- reaction Mo((CH3)3CN)2(N(CH3)2)2(g) + 2 NH3(g) → MoN(s) + 2 CH3C(CH2)CH3(g) + 4 HCN(g) + 8 H2(g) + 1/2 N2(g): r2SCAN+rVV10//rev-vdW-DF2 (remark: this method missed its lab check, putting depositions too far uphill) electronic contribution to the reaction energy 10.56 eV, reaction free energy at 200 °C with each gas at 1 bar 0.97 eV, reaction free energy at 300 °C with each gas at 1 bar -0.60 eV, reaction free energy at 400 °C with each gas at 1 bar -2.19 eV
- reaction 6 MoF5(g) → Mo(s) + 5 MoF6(g): rev-vdW-DF2 (remark: this method missed its lab check, putting depositions too far uphill) electronic contribution to the reaction energy -3.46 eV, reaction free energy at 200 °C with each gas at 1 bar -1.23 eV, reaction free energy at 300 °C with each gas at 1 bar -0.79 eV, reaction free energy at 400 °C with each gas at 1 bar -0.36 eV
- reaction Ti(N(CH3)2)3Cp(g) + 2 SiH3CH3(g) → TiSi2(s) + CpH(g) + HN(CH3)2(g) + 2 CH3NCH2(g) + 2 H2(g) + 2 CH4(g): optB88-vdW//rev-vdW-DF2 (remark: this method missed its lab check, putting depositions too far uphill) electronic contribution to the reaction energy 2.73 eV, reaction free energy at 200 °C with each gas at 1 bar -0.63 eV, reaction free energy at 300 °C with each gas at 1 bar -1.29 eV, reaction free energy at 400 °C with each gas at 1 bar -1.94 eV
- reaction Ni(EtCp)2(g) + 11/2 [AlH(CH3)2]2(g) → NiAl3(s) + 2 Al(EtCp)(CH3)2(g) + 6 Al(CH3)3(g) + 11/2 H2(g): optB88-vdW//rev-vdW-DF2 (remark: this method missed its lab check, putting depositions too far uphill) electronic contribution to the reaction energy 1.07 eV, reaction free energy at 200 °C with each gas at 1 bar -3.94 eV, reaction free energy at 300 °C with each gas at 1 bar -4.90 eV, reaction free energy at 400 °C with each gas at 1 bar -5.86 eV
- reaction Pt(CH3)2(cod)(g) + 1/2 CH3OH(g) → Pt(s) + 5 C2H2(g) + 1/2 CO(g) + 5 H2(g), cod: 1,5-cyclooctadiene: r2SCAN+rVV10//rev-vdW-DF2 (remark: this method missed its lab check, putting depositions too far uphill) electronic contribution to the reaction energy 14.41 eV, reaction free energy at 200 °C with each gas at 1 bar 6.58 eV, reaction free energy at 300 °C with each gas at 1 bar 5.25 eV, reaction free energy at 400 °C with each gas at 1 bar 3.91 eV
- the reaction 3 Pt(s) + Al(CH3)3(g) → Pt3Al(s) + 3/4 C(s) + 9/4 CH4(g): r2SCAN+rVV10//rev-vdW-DF2 (remark: this method missed its lab check, putting depositions too far uphill) electronic contribution to the reaction energy -4.21 eV, reaction free energy at 200 °C with each gas at 1 bar -4.54 eV, reaction free energy at 300 °C with each gas at 1 bar -4.61 eV, reaction free energy at 400 °C with each gas at 1 bar -4.67 eV
- deposition of solid NiAl by Ni(CH2CHCH2)2(g) + 3 Al(CH3)3(g) + 5/2 H2(g) → NiAl(s) + 2 Al(CH2CHCH2)(CH3)2(g) + 5 CH4(g): r2SCAN+rVV10//rev-vdW-DF2 (remark: this method missed its lab check, putting depositions too far uphill) electronic contribution to the reaction energy -5.86 eV, reaction free energy at 200 °C with each gas at 1 bar -5.24 eV, reaction free energy at 300 °C with each gas at 1 bar -5.21 eV, reaction free energy at 400 °C with each gas at 1 bar -5.16 eV
- reaction Ir(CH2CHCHCH2)Cp(g) + 31/10 N2H4(g) → Ir(s) + 31/5 HCN(g) + 3 H2(g) + 14/5 CH4(g): r2SCAN+rVV10//rev-vdW-DF2 (remark: this method missed its lab check, putting depositions too far uphill) electronic contribution to the reaction energy 3.23 eV, reaction free energy at 200 °C with each gas at 1 bar -3.66 eV, reaction free energy at 300 °C with each gas at 1 bar -4.83 eV, reaction free energy at 400 °C with each gas at 1 bar -6.00 eV
- reaction Ni(acac)2(g) + 3 SiH2I2(g) → NiSi(s) + 2 SiI3OC(CH3)(CHC(CH3)(O))(g) + 3 H2(g), acac: acetylacetonate: rev-vdW-DF2 (remark: this method missed its lab check, putting depositions too far uphill) electronic contribution to the reaction energy -2.54 eV, reaction free energy at 200 °C with each gas at 1 bar -2.73 eV, reaction free energy at 300 °C with each gas at 1 bar -2.76 eV, reaction free energy at 400 °C with each gas at 1 bar -2.79 eV
- reaction Cu(hfac)(cod)(g) + 2 Al(C2H5)3(g) → CuAl(s) + Al(C2H5)2(hfac)(g) + cod(g) + 2 C2H4(g) + 2 C2H6(g), cod: 1,5-cyclooctadiene, hfac: hexafluoroacetylacetonate: RPBE//rev-vdW-DF2 (remark: this method missed its lab check, putting depositions too far uphill) electronic contribution to the reaction energy -2.46 eV, reaction free energy at 200 °C with each gas at 1 bar -4.28 eV, reaction free energy at 300 °C with each gas at 1 bar -4.64 eV, reaction free energy at 400 °C with each gas at 1 bar -4.99 eV
- reaction WCl6(g) + 3 chd(g) → W(s) + 3 C6H6(g) + 6 HCl(g), chd: 1,3-cyclohexadiene: rev-vdW-DF2 (remark: this method missed its lab check, putting depositions too far uphill) electronic contribution to the reaction energy 0.71 eV, reaction free energy at 200 °C with each gas at 1 bar -3.07 eV, reaction free energy at 300 °C with each gas at 1 bar -3.74 eV, reaction free energy at 400 °C with each gas at 1 bar -4.41 eV
- reaction 3 HfCl4(g) + 4 NH3(g) → Hf3N4(s) + 12 HCl(g): RPBE//rev-vdW-DF2 (remark: this method missed its lab check, putting depositions too far uphill) electronic contribution to the reaction energy 10.74 eV, reaction free energy at 200 °C with each gas at 1 bar 7.10 eV, reaction free energy at 300 °C with each gas at 1 bar 6.59 eV, reaction free energy at 400 °C with each gas at 1 bar 6.06 eV
- reaction 1.723 W(s) + HCOOH(g) → 0.04255 W17O47(s) + WC(s) + H2(g): r2SCAN+rVV10//rev-vdW-DF2 (remark: not checked against measurements) electronic contribution to the reaction energy -2.85 eV, reaction free energy at 200 °C with each gas at 1 bar -2.70 eV, reaction free energy at 300 °C with each gas at 1 bar -2.62 eV, reaction free energy at 400 °C with each gas at 1 bar -2.55 eV
- reaction Cu(acac)2(g) + N2H4(g) → Cu(s) + 4/3 Hacac(g) + 2/3 CH3CCH(g) + 2/3 CH2CO(g) + NHNH(g) + 2/3 H2O(g), Hacac: acetylacetone (enol), acac: acetylacetonate: r2SCAN+rVV10//rev-vdW-DF2 (remark: this method missed its lab check, putting depositions too far uphill) electronic contribution to the reaction energy 2.88 eV, reaction free energy at 200 °C with each gas at 1 bar 0.75 eV, reaction free energy at 300 °C with each gas at 1 bar 0.36 eV, reaction free energy at 400 °C with each gas at 1 bar -0.02 eV
- the reaction Cu(hfac)(cod)(g) + 3/2 [AlI3]2(g) + 7/2 H2(g) → CuAl2(s) + Al(hfac)I2(g) + cod(g) + 7 HI(g), cod: 1,5-cyclooctadiene, hfac: hexafluoroacetylacetonate: optB88-vdW//rev-vdW-DF2 (remark: this method missed its lab check, putting depositions too far uphill) electronic contribution to the reaction energy 6.05 eV, reaction free energy at 200 °C with each gas at 1 bar 3.60 eV, reaction free energy at 300 °C with each gas at 1 bar 3.15 eV, reaction free energy at 400 °C with each gas at 1 bar 2.70 eV
- reaction Ni(Me-amd)2(g) + 7 CH3CH(CH3)OH(g) → Ni(s) + 7 CH3C(CH3)O(g) + 2 N2(g) + 8 CH4(g), Me-amd: N,N'-dimethylacetamidinate: RPBE//rev-vdW-DF2 (remark: this method missed its lab check, putting depositions too far uphill) electronic contribution to the reaction energy -4.75 eV, reaction free energy at 200 °C with each gas at 1 bar -12.35 eV, reaction free energy at 300 °C with each gas at 1 bar -13.71 eV, reaction free energy at 400 °C with each gas at 1 bar -15.06 eV
- reaction Ti(N(CH3)2)3Cp(g) + 8 Al(CH3)2Cl(g) + 9/2 H2(g) → Al3Ti(s) + AlCp(g) + 4 Al(CH3)Cl2(g) + 3 HCN(g) + 15 CH4(g): r2SCAN+rVV10//rev-vdW-DF2 (remark: this method missed its lab check, putting depositions too far uphill) electronic contribution to the reaction energy -1.91 eV, reaction free energy at 200 °C with each gas at 1 bar -6.73 eV, reaction free energy at 300 °C with each gas at 1 bar -7.77 eV, reaction free energy at 400 °C with each gas at 1 bar -8.76 eV
- the reaction Co(acac)3(g) + 1/3 Si3H8(g) → CoSi(s) + 9/2 C2H4(g) + 6 CO(g) + 17/6 H2(g), acac: acetylacetonate: r2SCAN+rVV10//rev-vdW-DF2 (remark: this method missed its lab check, putting depositions too far uphill) electronic contribution to the reaction energy 11.25 eV, reaction free energy at 200 °C with each gas at 1 bar 1.38 eV, reaction free energy at 300 °C with each gas at 1 bar -0.42 eV, reaction free energy at 400 °C with each gas at 1 bar -2.22 eV
- reaction MoCl4(g) + 4 SiH2I2(g) → MoSi2(s) + 2 SiCl2(g) + 8 HI(g): rev-vdW-DF2 (remark: this method missed its lab check, putting depositions too far uphill) electronic contribution to the reaction energy 3.60 eV, reaction free energy at 200 °C with each gas at 1 bar 0.29 eV, reaction free energy at 300 °C with each gas at 1 bar -0.31 eV, reaction free energy at 400 °C with each gas at 1 bar -0.92 eV
- reaction 7 Al(CH3CH(CH2)CH3)3(g) + ZrI4(g) → ZrAl3(s) + 4 Al(CH3CH(CH2)CH3)2I(g) + 13 CH3C(CH2)CH3(g) + 13/2 H2(g): RPBE//rev-vdW-DF2 (remark: this method missed its lab check, putting depositions too far uphill) electronic contribution to the reaction energy 4.73 eV, reaction free energy at 200 °C with each gas at 1 bar -8.12 eV, reaction free energy at 300 °C with each gas at 1 bar -10.41 eV, reaction free energy at 400 °C with each gas at 1 bar -12.71 eV
- reaction Ru(C2H5)Cp(CO)2(g) + 5/2 HCHO(g) → Ru(s) + 7/2 C2H2(g) + 9/2 CO(g) + 4 H2(g): optB88-vdW//rev-vdW-DF2 (remark: this method missed its lab check, putting depositions too far uphill) electronic contribution to the reaction energy 10.74 eV, reaction free energy at 200 °C with each gas at 1 bar 3.78 eV, reaction free energy at 300 °C with each gas at 1 bar 2.57 eV, reaction free energy at 400 °C with each gas at 1 bar 1.36 eV
- reaction Sc(Me-amd)3(g) + SiH3Cl(g) → ScSi(s) + 3 C2H4(g) + 6 HCN(g) + 11/2 H2(g) + HCl(g), Me-amd: N,N'-dimethylacetamidinate: rev-vdW-DF2 (remark: this method missed its lab check, putting depositions too far uphill) electronic contribution to the reaction energy 15.20 eV, reaction free energy at 200 °C with each gas at 1 bar 4.39 eV, reaction free energy at 300 °C with each gas at 1 bar 2.50 eV, reaction free energy at 400 °C with each gas at 1 bar 0.60 eV
- the reaction 86/5 CuAl(s) + [Cu(Me-amd)]2(g) → 32/15 Cu9Al4(s) + 7/6 Al4C3(s) + 4 AlN(s) + 9/2 CH4(g), Me-amd: N,N'-dimethylacetamidinate: rev-vdW-DF2 (remark: this method missed its lab check, putting depositions too far uphill) electronic contribution to the reaction energy -15.79 eV, reaction free energy at 200 °C with each gas at 1 bar -17.85 eV, reaction free energy at 300 °C with each gas at 1 bar -18.17 eV, reaction free energy at 400 °C with each gas at 1 bar -18.50 eV
- the reaction 2 Ni(iPr-amd)2(g) + 5 Al(CH3)3(g) → Ni2Al3(s) + 2 Al(iPr-amd)(CH3)2(g) + 2 CH3CHCH2(g) + 2 CH3CCH(g) + 2 CH3CN(g) + 2 CH2NH(g) + 4 C2H2(g) + 23/2 H2(g) + CH4(g), iPr-amd: N,N'-diisopropylacetamidinate: r2SCAN+rVV10//rev-vdW-DF2 (remark: this method missed its lab check, putting depositions too far uphill) electronic contribution to the reaction energy 17.20 eV, reaction free energy at 200 °C with each gas at 1 bar 2.09 eV, reaction free energy at 300 °C with each gas at 1 bar -0.47 eV, reaction free energy at 400 °C with each gas at 1 bar -3.04 eV